Computed values

With MS0, we obtain for a 2D sheet of Sn₂Se₃ in P3̄m1, trigonal (number of layers: 1) (remark: doubtful: it includes the strain energy of another functional's geometry) a formation energy per atom of -0.3 eV atom⁻¹. Calculations on Nb substituting for U in UPt2Si2 in Fmmm (1 in 6) with PBEsol+D3(BJ)-ATM (remark: doubtful: the moment doesn't fit the electron count, so bands are partly filled on this k-mesh) yield a total magnetization of the cell of 2.333 μB and a maximum spin magnetic moment on a single atom of 1.992 μB. With r2SCAN+SOC, we obtain for the (101) surface plane of Ag₂In₂Sn in P4/mbm, tetragonal (t_film = 9.1 Å) a calculated energy gap of 0.0 eV. With r2SCAN+D3(BJ), we obtain for SiP in P3̄m1, trigonal a unit-cell parameter a of 3.524 Å and a c-axis length of 7.608 Å. Calculations on a neutral Al-on-Zn antisite defect (Al(Zn)) in PtZn₂Al in P6₃/mmc, hexagonal (supercell of 32 atoms) with r2SCAN+SOC yield a density of states within about 0.4 eV of the Fermi energy of 0.200 states/eV per atom. With DFT (LDA), we obtain for MgNi₃ in P6₃/mmc, hexagonal a density of states within about 0.2 eV of the Fermi energy of 1.105 states/eV per atom, a spin polarisation near the Fermi level of -48.40 % and a maximum spin magnetic moment on a single atom of 0.378 μB. Calculations on the (010) surface plane of CoCrP₂ in Pmc2₁, orthorhombic (t_film = 11.5 Å) with r2SCAN+rVV10 yield a surface energy γ of 2.7 J m⁻². Calculations on the (112̄0) surface plane of InGa₃P₃Sb in P3m1, trigonal (t_film = 6.0 Å) with r2SCAN+rVV10+SOC (remark: doubtful: it includes the strain energy of another functional's geometry) yield a surface energy γ of 0.7 J m⁻². With DFT-r2SCAN, we obtain for As incorporated on the P sublattice (As(P)) (site 1 of 2) in Al₃P₂Sb in P4̄m2, tetragonal (1/16 substitution) a calculated largest gap near EF of 0.934 eV and a calculated E_LUMO − E_HOMO of 0.934 eV. With TASK, we obtain for a 2D sheet of MoTlOI₄ in C2, monoclinic (2 ML) (remark: not the ground state) a conduction band minimum below the vacuum level of 5.1 eV. With DFT-PBEsol, we obtain for Au substituting for Co in Rb2AgCoCl6 in Fm-3m (1 in 4) (remark: doubtful) a total magnetization of the cell of 0.500 μB and a maximum spin magnetic moment on a single atom of 0.110 μB. With DFT-PBEsol, we obtain for alpha-AgGaO₂ a modulus of rigidity (Hill average) of 49.53 GPa, an E_VRH of 134.4 GPa, an elastic modulus C11 of 245.1 GPa, an elastic modulus C12 of 89.95 GPa, an elastic modulus C13 of 84.17 GPa and an elastic modulus C33 of 438.9 GPa. With DFT (LDA), we obtain for ZrMnGe₂ in P4/nmm, tetragonal a density of states within about 0.2 eV of the Fermi energy of 0.448 states/eV per atom, a spin polarisation near the Fermi level of -0.27 % and a maximum spin magnetic moment on a single atom of 2.547 μB. Calculations on a neutral S-on-Ni antisite defect (S(Ni)) in gersdorffite-P213 (NiAsS) (24-site supercell, all Δμ = 0 relative to the elemental phases) with BEEF-vdW yield a formation energy E_f of 1.9 eV. With DFT-PBEsol, we obtain for AuO in C2/c, monoclinic a density of states within about 0.2 eV of the Fermi energy of 0.255 states/eV per atom. With DFT-HSE06, we obtain for the (112̄0) surface plane of ZnIr₂Sn₂ in P3̄m1, trigonal (t_film = 8.7 Å) a work function φ of 4.7 eV. Calculations on a neutral O interstitial in La4YLuO9 in Cm (30-atom cell) with B3PW91 yield a calculated largest gap near EF of 5.503 eV and a calculated E_LUMO − E_HOMO of 5.503 eV. With PBEsol+DMFT, we obtain for TiTa₆W in Pm3̄, cubic a calculated energy gap of 0.0 eV. With DFT-r2SCAN, we obtain for a neutral Fe vacancy defect (Vac(Fe)) in La₂Fe₂GeSi in P4mm, tetragonal (supercell of 24 atoms) a density of states within about 0.4 eV of the Fermi energy of 0.828 states/eV per atom. With MACE-MPA-0 (machine-learned potential), we obtain for ZrTi2VN4 in R-3m an elastic modulus C44 of 145.4 GPa, a νH of 0.289, a polycrystalline P-wave velocity of 8.344 km s⁻¹, a vt (polycrystal) of 4.542 km s⁻¹ and a Debye temperature (elastic) of 700.4 K. Calculations on the (11-20) surface of Hf2ZnC in R-3m (4.9 Å film) with DFT-HSE06 yield a calculated energy gap of 0.0 eV. Calculations on the (100) surface plane of HfCoSi in P4/nmm, tetragonal (t_film = 11.1 Å) with DFT-r2SCAN yield a work function φ of 4.1 eV. Calculations on the (100) surface of In5N2PAs2 in Imm2 (7.8 Å film) with DFT-PBEsol yield a calculated direct gap Eg,dir of 0.827 eV. Calculations on the (010) surface plane of ordered Ga₂Se₁.₅Te₁.₅ in Cm, monoclinic (t_film = 4.0 Å) with DFT-PBEsol yield a calculated direct gap Eg,dir of 1.584 eV.